DFT results

Task: estimate the r²SCAN result for AlB2N3 (space group P63mc) (-1.5% biaxial strain in the (0001) plane, other dimensions held).
Answer: total energy per atom referenced to zero strain 8.389 meV per atom and direction-averaged in-plane stress σip (positive for tension) -11.83 GPa